Computed values

DFT (r2SCAN) run on Nb2CuSn in P4/mmm, no. 123, 119Sn Mössbauer spectrum finished: tin isomer shift referenced to SnO2 or CaSnO3 = 1.46 mm/s, quadrupole splitting (QS) at the Sn site = 1.08 mm/s, principal component of the electric field gradient at the tin site = -13.0 ×10²¹ V/m², tin electric field gradient (EFG) asymmetry parameter = 0.00
DFT (r2SCAN) run on ZrTi3Ir4 in P4/mmm, no. 123 finished: Zr 4d orbital occupancy per atom = 3.1, band center ε_4d − E_F of occupied Zr states = -2.77 eV, Ti 3d orbital occupancy per atom = 2.8, band center ε_3d − E_F of occupied Ti states = -2.77 eV, Ir 5d orbital occupancy per atom = 8.0, band center ε_5d − E_F of occupied Ir states = -3.44 eV